DFT results

crystal, symmetry, case, method, remark, surface energy γ [J/m^2]
Zr5Ga4, P63/mcm, (0001) surface, DFT-r2SCAN, -, 1.83
LiSiBO4, "I-4, No. 82", (1 0 1) facet, DFT-r2SCAN, may be polar, 1.26
CeRu2OsB2, "Cmmm, No. 65", (1 1 0) facet, r2SCAN+rVV10, -, 2.67
NbPt, "Cmcm, No. 63", (1 1 1) facet, DFT-PBE, -, 1.85
Ba3ScPo2Se3, "P6_3/mcm, No. 193", (11-20) facet, r2SCAN+rVV10, -, 0.58
KNi2P2, I4/mmm, "(001) surface, another cut, no spin", DFT-PBE, -, 0.47
ThCu2Si2, "I4/mmm, No. 139", (1 1 6) facet, DFT-r2SCAN, -, 1.53
Ca2Pd2Cd, "P4/mbm, No. 127", "(1 0 0) facet, terminated at a different atomic plane", r2SCAN+rVV10, -, 1.05
CsPd2Ag, "R-3m, No. 166", (0001) facet, DFT-r2SCAN, -, 0.39
Cs2Cu(SH)S, "C2/m, No. 12", (2 0 1) facet, r2SCAN+rVV10, -, 0.26
YMgGeI, "P3m1, No. 156", (11-20) facet, DFT-r2SCAN, -, 0.71
RhOF, "Pmn2_1, No. 31", (0 1 1) facet, DFT-r2SCAN, may be polar, 1.08
RhZn, Pm-3m, (100) surface, DFT-r2SCAN, -, 2.15
SrAuIn, "Pnma, No. 62", (1 0 0) facet, r2SCAN+rVV10, -, 0.98
TlF, "P4/nmm, No. 129", (1 1 2) facet, r2SCAN+rVV10, -, 0.29
antiperovskite Ti3InN, -, (1 1 1) facet, DFT-PBE, -, 1.79
Ba8Ge8H3, "Pm, No. 6", (0 0 1) facet, r2SCAN+rVV10, -, 0.48
LaRu3B2, P6/mmm, (10-11) surface, DFT-PBE, -, 1.86
CuRhSnS4, "Imma, No. 74", (1 0 3) facet, DFT-r2SCAN, may be polar, 0.72
Au5Ga, "P6_3/mcm, No. 193", (10-10) facet, DFT-r2SCAN, -, 0.73
SiB3CP3, "P3m1, No. 156", (10-10) facet, DFT-r2SCAN, may be polar, 2.20
W2O2Se5, "C2/c, No. 15", (1 1 1) facet, r2SCAN+rVV10, perhaps lowered by a distortion, 0.45
WC-type ZrSe, -, (10-10) facet, DFT-r2SCAN, -, 1.49
PdPtCu, "P2/m, No. 10", (1 0 2) facet, DFT-r2SCAN, -, 1.77
BaPd4Cd, "Cmmm, No. 65", (0 1 0) facet, DFT-r2SCAN, -, 1.11
Hf2N2S, P-3m1, (01-13) surface, r2SCAN+rVV10, -, 1.62
PbZn2SnO6, "R-3, No. 148", (0001) facet, r2SCAN+rVV10, -, 0.70
OsIr, Pmma, (001) surface, DFT-r2SCAN, -, 3.01
LaRuGe3, "I4mm, No. 107", (1 1 2) facet, DFT-r2SCAN, -, 1.21
AcAlN2, "P4/nmm, No. 129", (2 1 0) facet, r2SCAN+rVV10, perhaps lowered by a distortion, 1.18
CaLaTeI3, "P2_1/m, No. 11", (1 0 1) facet, r2SCAN+rVV10, -, 0.23
ThGeS, "I4/mmm, No. 139", (0 0 1) facet, DFT-PBE, -, 0.48